BaVF5 in P2_12_12_1 was studied in r2SCAN+U and HSE06, where its strongest infrared line equals 519 cm-1, its strongest infrared line's intensity equals 495 km/mol, its total infrared intensity equals 2018 km/mol and its highest polar longitudinal frequency equals 635 cm-1.
Within r2SCAN, ZnGeO3 in Amm2 is found to have a strongest infrared line of 780 cm-1, a strongest infrared line's intensity of 782 km/mol, a total infrared intensity of 2703 km/mol and a highest polar longitudinal frequency of 892 cm-1.
Ba2Mn2Sb2O in P6_3/mmc was studied in r2SCAN+rVV10 and PBEsol+U, where its strongest infrared line equals 559 cm-1, its strongest infrared line's intensity equals 1356 km/mol, its total infrared intensity equals 3029 km/mol and its highest polar longitudinal frequency equals 597 cm-1.
LaMo3(BO3)4 in R32 was studied in r2SCAN+U and HSE06, where its strongest infrared line equals 1203 cm-1, its strongest infrared line's intensity equals 7001 km/mol, its total infrared intensity equals 20176 km/mol and its highest polar longitudinal frequency equals 1428 cm-1.
Within r2SCAN+U, CoAl3O6 in R3 is found to have a strongest infrared line of 590 cm-1, a strongest infrared line's intensity of 3054 km/mol, a total infrared intensity of 7770 km/mol and a highest polar longitudinal frequency of 844 cm-1.
NaMoF6 in C2/m was studied in r2SCAN+U and HSE06, where its strongest infrared line equals 638 cm-1, its strongest infrared line's intensity equals 600 km/mol, its total infrared intensity equals 2178 km/mol and its highest polar longitudinal frequency equals 729 cm-1.
Al2Te5 in Cmc2_1 was studied in r2SCAN+rVV10 and r2SCAN, where its strongest infrared line equals 57 cm-1, its strongest infrared line's intensity equals 785 km/mol, its total infrared intensity equals 2296 km/mol and its highest polar longitudinal frequency equals 385 cm-1.
K3B6O10Cl in R3m was studied in r2SCAN, where its strongest infrared line equals 1329 cm-1, its strongest infrared line's intensity equals 4253 km/mol, its total infrared intensity equals 15880 km/mol and its highest polar longitudinal frequency equals 1439 cm-1.
CrF5 in Pbcm was studied in r2SCAN+U+rVV10 and HSE06, where its strongest infrared line equals 717 cm-1, its strongest infrared line's intensity equals 389 km/mol, its total infrared intensity equals 1975 km/mol and its highest polar longitudinal frequency equals 861 cm-1.
LuScO3 in P63/mmc was studied in r2SCAN, where its strongest infrared line equals 288 cm-1, its strongest infrared line's intensity equals 1762 km/mol, its total infrared intensity equals 4632 km/mol and its highest polar longitudinal frequency equals 698 cm-1.
RbPbI3 in Pnma was studied in r2SCAN+rVV10 and r2SCAN, where its strongest infrared line equals 59 cm-1, its strongest infrared line's intensity equals 111 km/mol, its total infrared intensity equals 420 km/mol and its highest polar longitudinal frequency equals 124 cm-1.
Within r2SCAN+rVV10 and r2SCAN, MgCd4Se5 in R3m is found to have a strongest infrared line of 170 cm-1, a strongest infrared line's intensity of 803 km/mol, a total infrared intensity of 1854 km/mol and a highest polar longitudinal frequency of 318 cm-1.
Ca2NbO3N in Cmc2_1 was studied in r2SCAN, where its strongest infrared line equals 745 cm-1, its strongest infrared line's intensity equals 1130 km/mol, its total infrared intensity equals 8583 km/mol and its highest polar longitudinal frequency equals 973 cm-1.
SrCuF4 in Cmc2_1 was studied in r2SCAN and HSE06, where its strongest infrared line equals 243 cm-1, its strongest infrared line's intensity equals 256 km/mol, its total infrared intensity equals 1283 km/mol and its highest polar longitudinal frequency equals 570 cm-1.
Bi3O2S3 in I4/mmm was studied in r2SCAN+rVV10 and r2SCAN, where its strongest infrared line equals 256 cm-1, its strongest infrared line's intensity equals 2404 km/mol, its total infrared intensity equals 10054 km/mol and its highest polar longitudinal frequency equals 509 cm-1.
Within r2SCAN+rVV10 and PBEsol+U, SrCaMnTe3 in Cmcm is found to have a strongest infrared line of 164 cm-1, a strongest infrared line's intensity of 285 km/mol, a total infrared intensity of 1038 km/mol and a highest polar longitudinal frequency of 226 cm-1.